Calculated properties

PBEsol run on ScTi3N4 (space group Pm-3m) finished: N(E) within ~0.4 eV of EF = 0.376 states/eV per atom
HSE06 run on SiGe (space group P3m1), (11-20)-oriented surface, 5.9 Å film, hydrogen-capped finished: calculated smallest valence-to-conduction band gap at the same k-point = 2.189 eV
PBE run on RuIr (space group P4/mmm), (110)-oriented surface, 7.6 Å film finished: work function = 4.9 eV
PBE+D3(BJ) run on TaMoS4 (space group Pm), 2D slab, 2 layers finished: cleaving energy = 0.6 J/m2
optB88-vdW run on Hf2Zr3CN4 (space group Cm), neutral missing N atom (VN) (site 2 of 4), 30-atom cell, from the pure elements (remark: doubtful: it includes the strain energy of another functional's geometry) finished: defect formation energy = 3.9 eV
PBE run on chalcopyrite CuInSe2 (space group I-42d), (110) surface, 8.2 Å film finished: calculated Eg = 0.7 eV [lab value: bulk CuInSe2 (chalcopyrite, I-42d): band gap = 1.01 eV (300 K)]
HSE06@PBE run on orthorhombic tridymite (SiO2) (space group C2221), (110) surface, 13.2 Å film finished: ionization energy = 7.9 eV [lab value: SiO2 (amorphous): ionisation energy = 9.4 eV]
MACE-MPA-0 (machine-learned potential) run on Fe3CoPdNi (space group Amm2) finished: bulk modulus B0 = 158 GPa
HSE06 run on rock-salt lithium hydride, (110)-oriented surface, 9.9 Å film finished: calculated Eg = 3.9 eV
r2SCAN run on magnesium orthogermanate (Mg2GeO4) (space group I-42d) (remark: doubtful) finished: harmonic average of the effective mass of holes over crystal directions = 3.322 mₑ
HSEsol run on AgCu3O2 (space group R-3m) finished: calculated Eg = 1.9 eV
r2SCAN run on tetragonal Pt3Al (space group P4/mbm) finished: N(E) within ~0.4 eV of EF = 0.514 states/eV per atom
PBEsol run on Ge3Si3C2 (space group P3m1), (11-20)-oriented surface, 6.7 Å film finished: N(E) within ~0.2 eV of EF = 0.248 states/eV per atom
PBE+D3(BJ) run on RbKSeBr3Cl3 (space group R3m) finished: ΔEf = -1.2 eV/atom
PBE run on In4Te3S, 2D slab (remark: doubtful) finished: electron affinity χ = 4.3 eV
PBE+D3(BJ) run on Bi3Sb3SeTe8 (space group P1), neutral antisite Sb on the Bi sublattice (SbBi) (site 2 of 3), 30-atom cell finished: average nearest-neighbor outward relaxation at the defect site = -0.053 Å, maximum atomic displacement in the host lattice = 0.074 Å
PBE run on HfTi2GeO8 (space group P2/m), neutral missing O atom (VO) (next to 1 Hf and 2 Ti), 24-atom cell finished: average nearest-neighbor outward relaxation at the defect site = 0.266 Å, maximum atomic displacement in the host lattice = 0.349 Å
HSEsol run on Ge3SnSi2N8 (space group Pm) finished: calculated Eg = 3.6 eV
WC run on B1 barium monosulfide, (110)-oriented surface, 17.8 Å film finished: electron affinity χ = 2.2 eV [lab value: BaS (cubic, Fm-3m): electron affinity = 0.84 eV (800 K)]
WC run on B20 manganese silicide, (001)-oriented surface, 6.7 Å film (remark: doubtful: it includes the strain energy of another functional's geometry) finished: surface energy σ = 2.4 J/m2
r²SCAN+rVV10 run on BaS2 (space group C2/c), neutral O interstitial, 24-atom cell, S-rich finished: defect formation energy = -1.2 eV
r2SCAN run on SnGe3Se2S2 (space group Pm) (remark: doubtful: it includes the strain energy of another functional's geometry) finished: mixing energy relative to SnGe3Se4 and SnGe3S4 in the Pm structure = -0.816 meV/atom
PBE run on In2GaAlAsN3 (space group Pm) finished: mass density = 5.699 g/cm^3, mean nearest-neighbour distance = 2.059 Å, lattice parameter along the a axis = 5.815 Å, b = 3.536 Å, lattice constant c = 6.285 Å, conventional unit-cell parameter β = 91.47 °
TPSS run on 1T-platinum(IV) selenide, neutral missing Pt atom (VPt), 27-atom cell finished: N(E) within ~0.4 eV of EF = 0.278 states/eV per atom